Crystal	Space group	System	Method	Remark	Result
Ba2PbTiO6	Pmm2	-3.6% uniaxial deformation along [100], cell otherwise fixed	r²SCAN	-	energy relative to the unstrained cell 17.62 meV/atom; uniaxial stress, positive in tension -10.84 GPa
InSb	-	+2% biaxial strain parallel to (111)	PET-OMat-S (machine-learned potential)	-	energy relative to the unstrained cell 6.273 meV/atom; mean in-plane stress, positive in tension 1.368 GPa
La2TaSbO8	Cm	+1% biaxial strain in the (010) plane	HSE06+D3(BJ)	doubtful: it includes the strain energy of another functional's geometry	energy relative to the unstrained cell 4.615 meV/atom
GaB12C2	R-3m	-2.4% uniaxial strain along [0001]	MACE-MPA-0 (machine-learned potential)	-	energy relative to the unstrained cell 6.247 meV/atom; uniaxial stress, positive in tension -10.92 GPa
CdF2	P42/mnm	-2.4% biaxial strain in the (001) plane	GGA-PBE	-	energy relative to the unstrained cell 5.204 meV/atom; mean in-plane stress, positive in tension -2.091 GPa
CuPt-ordered InGaAs2	R3m	+1% biaxial strain in the (0001) plane	PET-OMAD-S (machine-learned potential)	-	energy relative to the unstrained cell 1.840 meV/atom; mean in-plane stress, positive in tension 1.164 GPa
CaCu5	P6/mmm	+0.5% biaxial strain in the (11-20) plane	PET-OMat-S (machine-learned potential)	-	energy relative to the unstrained cell 0.343 meV/atom; mean in-plane stress, positive in tension 0.723 GPa
ZnTe	P6422	+2.25% biaxial strain in the (0001) plane, other dimensions held	DFT-LDA	-	energy relative to the unstrained cell 9.754 meV/atom; mean in-plane stress, positive in tension 2.674 GPa